Computed values

Formula, Case, Functional, Remark, C_Q(¹⁷O) [MHz]
In-Zn-O in the amorphous phase (In:Zn at. ratio 1:2), "O atom (bonded to 2 In and 2 Zn; 3.65 Å from the defect) at interstitial H (charge -1; as a hydroxyl; nearest metals Zn at 2.4 Å, Zn at 2.5 Å, In at 2.9 Å, Zn at 3.0 Å and In at 3.1 Å)", LAK on r2SCAN geometries, "such values missed their lab check; a learned potential made the glass; it may ionize in a larger cell; metals trap two of the electrons, and in HSE06 such forms are almost never as stable as charge +1; includes a lasting rearrangement of the glass", -3.94